{"compound": "CuAu-ordered CuInTe2", "space_group": "P-4m2", "method": "LDA", "ρ [g/cm3]": 6.327, "avg. NN distance r_NN [Å]": 2.587, "lattice constant a [Å]": 4.320, "unit-cell edge length c [Å]": 6.096, "d_min(Cu–any atom) [Å]": 2.524, "measured": "CuInTe2 (chalcopyrite, I-42d): density = 6.1 g/cm³"}
{"compound": "hcp cobalt metal", "method": "GGA-PBE", "ρ [g/cm3]": 9.044, "avg. NN distance r_NN [Å]": 2.475, "lattice constant a [Å]": 2.490, "unit-cell edge length c [Å]": 4.029, "mean distance between the cobalt site and the 12 closest atoms [Å]": 2.483, "measured": "density = 8.9 g/cm³ (hexagonal, 298 K), a = 2.51, c = 4.09 Å (hcp, 298 K)"}
{"compound": "La2ScLuO6", "space_group": "P3m1", "method": "GGA-PBE", "ρ [g/cm3]": 6.785, "avg. NN distance r_NN [Å]": 2.247, "lattice constant a [Å]": 3.752, "unit-cell edge length c [Å]": 11.92, "mean distance between the scandium site and the 4 closest atoms [Å]": 2.137}
{"compound": "Y3ScGa2N6", "space_group": "Pmmm", "method": "r²SCAN", "ρ [g/cm3]": 5.801, "avg. NN distance r_NN [Å]": 2.323, "lattice constant a [Å]": 3.318, "lattice constant b [Å]": 4.662, "unit-cell edge length c [Å]": 9.903, "mean distance between the gallium site and the 6 closest atoms [Å]": 2.334}